Simulation summary

formula & space group & case & experiment & theory & remark & result \\
\hline
Li2ZnGeSe4 & Pmn21, no. 31 & - & Li2ZnGeSe4 (monoclinic, Pc): band gap 1.86 eV & GW (G0W0@r2SCAN) & - & calculated lowest direct bandgap 2.899 eV \\
Zr3Cr2C2N3 & I4mm, no. 107 & - & - & HSE06 & - & maximum local spin moment 3.054 Bohr magnetons \\
Sc3GeN & Pm-3m, no. 221 & under 6 GPa pressure & - & GGA-PBEsol & - & average DOS within approximately ±0.2 eV of the Fermi level 0.532 states/eV per atom \\
LaScH2I4 & C2/m, no. 12 & - & - & vdW-DF-C09 & doubtful: it includes the strain energy of another functional's geometry & formation energy from the elements -1.67 eV atom⁻¹ \\